Calculated properties

aqueous hydrolysis of the silicon model compound Si(SiH₃)F₂-SiH₃ at the Si-Si bond, associative pathway in pure water, 4 extra explicit H2O by PBE0-D3(BJ)/SMD//B3LYP-D4 (remark: this method missed its lab check; the change with temperature is unreliable) -> log10 of the Eyring rate per bond in s⁻¹ (80 °C, in pure water) 0.5, log10 of the Eyring rate per bond in s⁻¹ (160 °C, in pure water) 1.0
Si–N bond cleavage by aqueous HF₂⁻ in the silicon nitride cluster model Si(NH₂)₂(OH)-NHSiH₃, 1 M etchant, no further explicit water, associative path by PBE0-D3(BJ)/SMD//B3LYP-D4 (remark: this method missed its lab check; the change with temperature is unreliable; probably overstates the barrier, as another protonated group would leave first; with so few waters the barrier may be far off; ωB97M-V's Si-N barriers are far below those from measured etch rates) -> log10 of the Eyring rate per bond in s⁻¹ (80 °C, 1 mol/L of etchant) 1.8
aqueous cleavage of the Hf-N bond of Hf(NH2)3-NHHf(NH2)3 (a cluster model of a nitrogen-rich nitride of Hf) by HF with H3O⁺, with 3 extra waters treated explicitly, 1 mol L⁻¹ preassembled etchant, metal first coordinates the incoming group by ωB97M-V/C-PCM//B3LYP-D4 (remark: this method missed its lab check; the change with temperature is unreliable; the metal has fewer neighbors than in many solids, so may react far more easily than its film; the metal may hold too few waters; ωB97M-V's barriers on metals are below measured ones; forms with a further bridge, which can be much lower, were left out) -> log10 of the Eyring rate per bond in s⁻¹ (80 °C, 1 mol/L of preassociated etchant) 6.9
the aqueous cleavage of the Si-H bond of Si-H at a corner of a ten-atom cage cut from silicon and capped with H, as on a (111) face (a cluster model of silicon) by HF2⁻ with NH4⁺, 3 further explicit waters, etchant at 1 mol/L, its parts already together, direct path with no adduct by ωB97M-V/C-PCM//B3LYP-D4 (remark: this method missed its lab check; the change with temperature is unreliable) -> log10 of the Eyring rate per bond in s⁻¹ (80 °C, 1 mol/L of preassociated etchant) -8.3
aqueous oxidation of the Si-Si bond of SiH(OSiH3)2-SiH3 (a cluster model of silicon's native oxide) by HO2⁻, 3 extra explicit H2O, [etchant] = 1 M, multistep oxidation pathway by r2SCAN-D4/SMD//B3LYP-D4 (remark: this method missed its lab check; the change with temperature is unreliable) -> log10 of the Eyring rate per bond in s⁻¹ (80 °C, 1 mol/L of etchant) 9.1
aqueous acid attack by H₃O⁺ on cluster-modeled SiO₂ (SiF₃-OSiH₃) with hydrolytic Si-O bond rupture, 2 extra explicit H2O, [etchant] = 1 M, associative pathway by LC-ωPBE-D3(BJ)/SMD//B3LYP-D4 (remark: this method missed its lab check; the change with temperature is unreliable; probably too high, as the hydronium must stay beside the bond) -> log10 of the Eyring rate per bond in s⁻¹ (80 °C, 1 mol/L of etchant) 1.6, log10 of the Eyring rate per bond in s⁻¹ (160 °C, 1 mol/L of etchant) 2.2
aqueous cleavage of the Ge-O bond of Ge(GeH3)2(OH)-OGeH3 (a cluster model of germanium's native oxide) by H2O2 (keeping its O-O bond), 3 extra explicit H2O, [etchant] = 1 M, associative pathway by r2SCAN-D4/SMD//B3LYP-D4 (remark: this method missed its lab check; the change with temperature is unreliable) -> log10 of the Eyring rate per bond in s⁻¹ (80 °C, 1 mol/L of etchant) 0.9
aqueous cleavage of the Ge-Ge bond of Ge(OGeH₃)(GeH₃)₂-GeH₃ (a cluster model of germanium under its native oxide) by OH⁻, adduct-free direct pathway, 1 M etchant, 3 added explicit waters by PBE0-D3(BJ)/SMD//B3LYP-D4 (remark: this method missed its lab check; the change with temperature is unreliable; ωB97M-V's barriers for Ge and SiGe are far above those from measured etch rates) -> log10 of the Eyring rate per bond in s⁻¹ (80 °C, 1 mol/L of etchant) -1.5
aqueous acid attack by H₃O⁺ on cluster-modeled SiO₂ (Si(OSiH₃)(OH)₂-OSiH₃) with hydrolytic Si-O bond rupture, 4 extra explicit H2O, [etchant] = 1 M, associative pathway by LC-ωPBE-D3(BJ)/SMD//B3LYP-D4 (remark: this method missed its lab check; the change with temperature is unreliable; probably too high, as the hydronium must stay beside the bond) -> log10 of the Eyring rate per bond in s⁻¹ (80 °C, 1 mol/L of etchant) -0.6, log10 of the Eyring rate per bond in s⁻¹ (160 °C, 1 mol/L of etchant) -0.2
breaking of the Si-N bond of Si(SiH₃)₂(NH₂)-NHSiH₃ by HF₂⁻ in water (silicon-rich nitride cluster model), 3 extra explicit H2O, [etchant] = 1 M, associative pathway by r2SCAN-D4/SMD//B3LYP-D4 (remark: this method missed its lab check; the change with temperature is unreliable; probably overstates the barrier, as another protonated group would leave first; ωB97M-V's Si-N barriers are far below those from measured etch rates) -> log10 of the Eyring rate per bond in s⁻¹ (80 °C, 1 mol/L of etchant) 4.7
the aqueous cleavage of the Sn-O bond of Sn(OH)3-OIn(OH)2(H2O) (a cluster model of an oxide of In, Ga, Zn or Sn, such as IGZO or ITO) by acid hydrolysis with H3O⁺, 3 further explicit waters, etchant at 1 mol/L, hydrolysis by LC-ωPBE-D3(BJ)/SMD//B3LYP-D4 (remark: this method missed its lab check; the change with temperature is unreliable; the metal has fewer neighbors than in many solids, so may react far more easily than its film; the metal may hold too few waters; ωB97M-V's barriers on metals are below measured ones; forms with a further bridge, which can be much lower, were left out) -> log10 of the Eyring rate per bond in s⁻¹ (80 °C, 1 mol/L of etchant) 4.6, log10 of the Eyring rate per bond in s⁻¹ (160 °C, 1 mol/L of etchant) 5.9
the aqueous oxidation of the Si-Si bond of Si(SiH3)3-SiH3 (a cluster model of silicon) by H2SO5, 3 further explicit waters, etchant at 1 mol/L, its parts already together, one-step oxidation by LC-ωPBE-D3(BJ)/SMD//B3LYP-D4 (remark: this method missed its lab check; the change with temperature is unreliable) -> log10 of the Eyring rate per bond in s⁻¹ (80 °C, 1 mol/L of preassociated etchant) -10.4, log10 of the Eyring rate per bond in s⁻¹ (130 °C, 1 mol/L of preassociated etchant) -8.7
aqueous cleavage of the Si-N bond of Si(SiH3)2(NH2)-NHSiH3 (a cluster model of silicon-rich nitride) by water, associative pathway in pure water, 3 extra explicit H2O by ωB97M-V/C-PCM//B3LYP-D4 (remark: this method missed its lab check; the change with temperature is unreliable; ωB97M-V's Si-N barriers are far below those from measured etch rates) -> log10 of the Eyring rate per bond in s⁻¹ (80 °C, in pure water) -1.1, log10 of the Eyring rate per bond in s⁻¹ (160 °C, in pure water) -0.2
the aqueous oxidation of the Ge-Si bond of GeH2(OH)-SiH3 (a cluster model of SiGe) by H2O2 with NH3, 3 further explicit waters, etchant at 1 mol/L, its parts already together, multistep oxidation by PBE0-D3(BJ)/SMD//B3LYP-D4 (remark: this method missed its lab check; the change with temperature is unreliable; ωB97M-V's barriers for Ge and SiGe are far above those from measured etch rates) -> log10 of the Eyring rate per bond in s⁻¹ (80 °C, 1 mol/L of preassociated etchant) 2.1
aqueous oxidation of the Si-Ge bond of SiH2-Ge on an edge of a ten-atom cage cut from silicon and capped with H, as on a (100) face, with Si elsewhere (a cluster model of SiGe) by peracetic acid, one-step oxidation, [etchant] = 1 M, 3 extra explicit H2O by ωB97M-V/C-PCM//B3LYP-D4 (remark: this method missed its lab check; the change with temperature is unreliable; a structure keeps a stray imaginary mode; ωB97M-V's barriers for Ge and SiGe are far above those from measured etch rates) -> log10 of the Eyring rate per bond in s⁻¹ (80 °C, 1 mol/L of etchant) -8.4
splitting of the Nb–N bond of NbO(OH)₂-NHNbO(OH)₂ (a molecular model of the oxidised surface of niobium nitride) on reaction with H₃PO₄ in water, 1 M etchant, 3 more waters treated explicitly, bond from the metal to the incoming group forms first by ωB97M-V/C-PCM//B3LYP-D4 (remark: this method missed its lab check; the change with temperature is unreliable; the metal has fewer neighbors than in many solids, so may react far more easily than its film; the metal may hold too few waters; ωB97M-V's barriers on metals are below measured ones; forms with a further bridge, which can be much lower, were left out) -> log10 of the Eyring rate per bond in s⁻¹ (80 °C, 1 mol/L of etchant) 8.5, log10 of the Eyring rate per bond in s⁻¹ (160 °C, 1 mol/L of etchant) 9.3
HCl attack on an Al(OH)₂(H₂O)-NH₂ cluster representing AlN with Al–N bond rupture in aqueous medium, with 3 extra waters treated explicitly, 1 mol L⁻¹ preassembled etchant, metal first coordinates the incoming group by DLPNO-CCSD(T)/CBS//B3LYP-D4 plus ωB97M-V/SMD solvation (remark: this method missed its lab check; the change with temperature is unreliable; the metal has fewer neighbors than in many solids, so may react far more easily than its film; the metal may hold too few waters; ωB97M-V's barriers on metals are below measured ones) -> log10 of the Eyring rate per bond in s⁻¹ (80 °C, 1 mol/L of preassociated etchant) 6.4
H₂O₂ oxidation of the Ge–Ge linkage of Ge(OH)₂F-GeH₃ (a molecular model of germanium) in water, 3 extra explicit H2O, [etchant] = 1 M, multistep oxidation pathway by PBE0-D3(BJ)/SMD//B3LYP-D4 (remark: this method missed its lab check; the change with temperature is unreliable; ωB97M-V's barriers for Ge and SiGe are far above those from measured etch rates) -> log10 of the Eyring rate per bond in s⁻¹ (80 °C, 1 mol/L of etchant) -3.5
H₃PO₄ attack on a Sn(OH)₃-OSn(OH)₃ cluster representing SnO₂ with Sn–O bond rupture in aqueous medium, 1 M etchant, 3 more waters treated explicitly, bond from the metal to the incoming group forms first by r2SCAN-D4/SMD//B3LYP-D4 (remark: this method missed its lab check; the change with temperature is unreliable; the metal has fewer neighbors than in many solids, so may react far more easily than its film; the metal may hold too few waters; ωB97M-V's barriers on metals are below measured ones; forms with a further bridge, which can be much lower, were left out) -> log10 of the Eyring rate per bond in s⁻¹ (80 °C, 1 mol/L of etchant) 5.8, log10 of the Eyring rate per bond in s⁻¹ (160 °C, 1 mol/L of etchant) 7.2
Ge–Si bond oxidation by aqueous H₂O₂/HCl in the Ge(SiH₃)₂(OH)-SiH₃ cluster model of SiGe, 3 more explicit waters, c(etchant) = 1 mol/L, etchant preassembled, oxidation in multiple steps by LC-ωPBE-D3(BJ)/SMD//B3LYP-D4 (remark: this method missed its lab check; the change with temperature is unreliable; ωB97M-V's barriers for Ge and SiGe are far above those from measured etch rates) -> log10 of the Eyring rate per bond in s⁻¹ (80 °C, 1 mol/L of preassociated etchant) -5.9
Si–N bond-breaking reaction between HF and SiF₃-N(SiH₃)₂ (silicon nitride in the cluster approximation) under aqueous conditions, 6 extra explicit H2O, [etchant] = 1 M, associative pathway by LC-ωPBE-D3(BJ)/SMD//B3LYP-D4 (remark: this method missed its lab check; the change with temperature is unreliable; ωB97M-V's Si-N barriers are far below those from measured etch rates) -> log10 of the Eyring rate per bond in s⁻¹ (80 °C, 1 mol/L of etchant) 6.5
HF attack on a Zr(OH)₃-OZr(OH)₃ cluster representing ZrO₂ with Zr–O bond rupture in aqueous medium, 1 M etchant, 2 more waters treated explicitly, bond from the metal to the incoming group forms first by r2SCAN-D4/SMD//B3LYP-D4 (remark: this method missed its lab check; the change with temperature is unreliable; the metal has fewer neighbors than in many solids, so may react far more easily than its film; the metal may hold too few waters; ωB97M-V's barriers on metals are below measured ones; forms with a further bridge, which can be much lower, were left out) -> log10 of the Eyring rate per bond in s⁻¹ (80 °C, 1 mol/L of etchant) 5.4
Si(OH)₃-SiH₂SiH₃ + CH3CO3H reaction (aqueous Si-Si oxidation, cluster model of Si), 3 extra explicit H2O, [etchant] = 1 M, multistep oxidation pathway by r2SCAN-D4/SMD//B3LYP-D4 (remark: this method missed its lab check; the change with temperature is unreliable) -> log10 of the Eyring rate per bond in s⁻¹ (80 °C, 1 mol/L of etchant) 2.9
In-P cleavage by aqueous acetic acid in an In(OH)₂(H₂O)-PH₂ cluster representing InP, 1 M etchant, 3 more waters treated explicitly, bond from the metal to the incoming group forms first by ωB97M-V/SMD//B3LYP-D4 (remark: this method missed its lab check; the metal has fewer neighbors than in many solids, so may react far more easily than its film; the metal may hold too few waters; ωB97M-V's barriers on metals are below measured ones) -> log10 of the Eyring rate per bond in s⁻¹ (25 °C, 1 mol/L of etchant) -4.4